Calculated properties

[LDA] HfTiO4 [Cmmm, orthorhombic]: energy difference ΔE with respect to the Pc phase = 62.63 meV atom⁻¹
[PBEsol] Ba2TiSnO6 [P4/mmm], -2.4% biaxial strain in the (100) plane: volume per atom = 13.0 Å3/atom
[PET-OMat-S (machine-learned potential)] AgCuAl2 [P4mm, tetragonal]: volume per atom = 15.3 Å3/atom
[PBE+U] Eu2Mn12Co5 [R-3m]: E_form = 0.18 eV atom⁻¹
[PBE] Au2CuSn3 [C2/m, monoclinic], uniaxially strained by +1% along [010]: calculated Eg = 0.00 eV
[PBE] InGa2N3 [R3, rhombohedral], ε_biax = -2.4% in the (0001) plane: unit-cell edge length a = 5.648 angstrom, unit cell dimension c = 16.53 angstrom, crystal density = 6.467 g cm⁻³, mean distance to the closest neighbouring atom = 1.977 angstrom, shortest center-to-vertex distance in the Ga coordination polyhedron = 1.920 angstrom, first-shell Ga bond distance (max.) = 2.047 angstrom
[HSE03] Ge2Sb2Te5 [Cm, monoclinic]: calculated Eg = 0.00 eV; vs measured: Ge2Sb2Te5 (amorphous): optical gap 0.7 eV (Tauc gap, r = 2, approximate, Tauc plot)
[MS2] AlYO3 [P3m1]: calculated Eg = 3.15 eV